Computed values

α-cristobalite SiO2(101) with 4.9 single silanols per nm², band of the O-C stretch of CH3 bonded to O (2 modes per cell) at the reacting site after the step O-H* + Si(nPr)(OMe)3 → O-Si(nPr)(OMe)2* + MeOH, 1.6 nm² cell by PBEsol (remark: not checked against measurements; the product may have lower forms) => out-of-plane IR intensity per cell 190 km/mol